## C dangling bond bonded to three Si atoms near the interface between nitrided SiO2 and the polar faces of 4H-SiC, 1.0 Å into the 4H-SiC from interface 2, the C face, (000-1), of 4H-SiC against nitrided SiO2
HSE06 results
remark: one site in one model; this method failed its lab check
transition level above valence band of 4H-SiC (0/-1): 1.71 eV
transition level below conduction band of 4H-SiC (0/-1): 1.43 eV
transition level above valence band of amorphous SiO2 (0/-1): 3.99 eV
transition level below conduction band of amorphous SiO2 (0/-1): 3.48 eV